DFT results

crystal & symmetry & case & method & result \\
\hline
Cd3Zn3STe5 & P1 & neutral Cd vacancy (site 1 of 3), 24-atom cell & HSE06 hybrid DFT & calculated widest DOS gap near the Fermi level E$_F$ 1.434 eV; calculated E$_{LUMO}$ − E$_{HOMO}$ 0.000 eV \\
In3Ga2N5 & Imm2 & neutral In vacancy (site 1 of 2), 30-atom cell & r2SCAN meta-GGA & M$_{tot}$ per cell 3 μB; largest local spin magnetic moment μ$_{spin}$ 0.715 μB \\
ScRhCu$_2$ & P4/mmm, #123 & - & r2SCAN meta-GGA & cell length a 3.717 Å; c 4.039 Å \\
AuSbS2 & P-1 & (010) surface, 11.6 Å film & HSE12 & E$_{vac}$ − E$_{VBM}$ 5.84 eV \\
Ca4H3F5 & Pm & - & SevenNet-l3i5+D3(BJ) (machine-learned potential) & formation enthalpy -2.73 eV per atom \\
Pt$_9$CuSn$_2$ & P4/mmm, #123 & V$_\text{Sn}$ (q = 0), 24-atom host supercell, chemical potentials taken from the elemental phases & SevenNet-0 (machine-learned potential) & energy of formation 2.26 eV \\
Zr$_3$AlS & Cmcm, #63 & Al$_\text{S}$ (q = 0), 30 atoms per supercell & HSE06 hybrid DFT & electronic DOS in a window of about ±0.4 eV centered on the Fermi energy 0.505 states/eV per atom \\
LaNiGeN & P4/nmm & (100) surface, 5.7 Å film & DFT (PBEsol) & specific surface energy 1.48 J/m^2 \\